- alpha-Al2O3 [R-3c, no. 167], substitutional Zr impurity at the Al site next to a substitutional C impurity at the Al site: HSE06 hybrid DFT (remark: C_Al–Zr_Al(-4) has rearranged away from the named sites; the host may rearrange around C_Al–Zr_Al(-4); shallow levels aren't counted) most negative thermodynamically stable charge state -4 e
- baddeleyite-type HfO2, substitutional Ti impurity at the Hf site next to a substitutional C impurity at the O site: HSE06 hybrid DFT (remark: some electrons of C_O–Ti_Hf(-3) may be the host's own) binding energy for Fermi energy at the conduction band edge (positive means attraction) -0.95 eV
- monoclinic ZnBeSe2 [Cm, no. 8], (30-1) surface plane, Zn2Be2Se3 termination above Se, from the bulk band edges: r2SCAN meta-GGA electron affinity (EA) 3.00 eV
- Y6IrO12 [R-3], (10-11) surface, ending in O over O and Y: r2SCAN meta-GGA E_surf 1.53 J/m^2
- monoclinic KPO3 [P2_1/c, no. 14], missing O atom, Wyckoff position 4e at (0.27, 0.55, 0.03): DD-RSH-CAM (remark: further charges may be stable) (2+/0) transition level above the valence band 5.27 eV, (2+/0) transition level below the conduction band 5.11 eV
- tetragonal AgZn2AlS4 [I-42m, no. 121], substitutional Ni impurity at the Zn site: HSE06 hybrid DFT (0/-) acceptor level above the valence band 2.18 eV, (0/-) acceptor level below the conduction band 0.91 eV
- InGaZnO4 [P2/m], Al on Zn's site next to Si on Ga's site, an ordered alloy: HSE06 hybrid DFT binding energy for Al_{Zn} (q = +1) + Si_{Ga} (q = +1) → (Al_{Zn}-Si_{Ga}) (q = +2) (positive means attraction) -0.24 eV
- Sr4Se3S [R-3m], N on S's site: r2SCAN+rVV10 with HSE06 band edges emission FWHM at room temperature for electron capture in charge state 0 0.43 eV
- monoclinic Ta2NiP [P2_1/m, no. 11], (10-1) surface plane, P termination above Ta: r2SCAN meta-GGA isotropic surface stress f (tensile positive) 2.0 N/m
- rhombohedral BaTiO3 [R3m, no. 160], Ni interstitial defect: HSE06 hybrid DFT (remark: further charges may be stable) ZPL position for hole capture by a center of charge +1 2.80 eV, Franck-Condon shift d_FC for capture of a hole by a center of charge +1 1.54 eV, mean phonon energy ħω for hole capture at q = +1 62 meV, lower bound on the electron–phonon coupling strength (Huang–Rhys S) for hole capture at defect charge +1 24.7, classical barrier ΔE_b for non-radiative hole capture in the +1 charge state 0.26 eV, luminescence peak if a centre of charge +1 captures a hole radiatively 1.26 eV
- orthorhombic Cu2HgSiSe2S2 [Fmm2, no. 42], substitutional P impurity at the Si site: r2SCAN with HSE06 band edges (+/0) donor level above the valence band 1.30 eV, (+/0) donor level below the conduction band 0.01 eV
- orthorhombic La3InTe6 [Cmc2_1, no. 36], (111) surface plane, La termination above Te, from the bulk band edges: r2SCAN+rVV10 ionization potential 5.14 eV
- monoclinic LaTaO4, (100) surface plane, O termination above LaO: r2SCAN meta-GGA E_surf 0.86 J/m^2
- monoclinic LaBi3Se6 [P2_1/m, no. 11], H interstitial defect, under the most favorable growth conditions for the defect: r2SCAN+rVV10 with HSE06 band edges formation energy at the VBM for charge state +1 0.59 eV, formation energy at the VBM for charge state -1 2.64 eV
- tetragonal ordered Cd0.25Zn0.75Se [P-4m2, no. 115], neutral missing Cd atom, under cadmium-rich conditions: r2SCAN+rVV10 formation enthalpy 3.31 eV
- Ca4Fe9O17 [C2]: r2SCAN meta-GGA shortest Fe–O distance 1.86 Å, shortest Ca–O distance 2.26 Å